Computed values

With HSE06 on r2SCAN geometries, we obtain for an H atom (neighbours Zn at 1.68 Å (which has 4 O), Zn at 1.88 Å (4 O), Zn at 2.06 Å (4 O); nearest O at 2.52 and 2.55 Å) at interstitial H (charge -1; as H on metal; nearest metals Zn at 1.7 Å, Zn at 1.9 Å, Zn at 2.1 Å, Ga at 2.7 Å and Zn at 2.7 Å) in amorphous InGaZnO4 of low density (5.53 g/cm³) (remark: such values missed their lab check, which had only other elements; a learned potential made the glass; usually not the lowest form at this charge) a ²H quadrupole coupling constant C_Q of 0.041 MHz and an electric-field-gradient (EFG) asymmetry η of 0.69. With r2SCAN+rVV10, we obtain for a Cl atom (in Cl2Si; bonded to Si) of reacted SiH2Cl2 (split into Cl2Si (on Ru) and 2 × H (on Ru)) on bare Ru(0001) (coverage 0.99 per nm²) (remark: other products may be lower) a d_Cl-Si of 2.05 Å and a z − z(top heavy atom of the adsorbate-free surface) of 3.7 Å. With one-shot HSE06 on r2SCAN+rVV10 orbitals and geometries, we obtain for a free-standing (110) film of 6 cation layers cut from tetragonal (P42/nmc) HfO2 (indexed on a 3.6 × 3.6 × 5.2 Å cell, 1×2 cell, bare, held to its symmetry) (remark: not checked against measurements; keeps its phase only while its symmetry is held) a surface energy per unit area (mean of both faces) of 1.76 J/m² and a relative energy with the bulk monoclinic (P21/c) phase set to zero of 632.4 meV per cation. Calculations on the reaction Ru(chd)(CO)2* → Ru(chd)(CO)* + CO* on Al-terminated RuAl(100) (chd: 1,3-cyclohexadiene) with rev-vdW-DF2 yield a stretched Ru-C bond length in the TS geometry (bond breaking) of 3.11 Å, a ν‡ (magnitude of the imaginary frequency, fixed slab) of 102 1/cm, a net charge on the adsorbate at the saddle point (Bader partitioning) of -2.85 e and a zero-point energy correction to the forward activation energy of -0.07 eV.